Calculated properties

Formula, Symmetry, Method, Result
Al38VN39, P31m, r2SCANh, density 3.32 g/cm³; energy above competing phases 35 meV/atom
Ca3Ta2O8, P-1, HSE, volume 13.3 Å³ per atom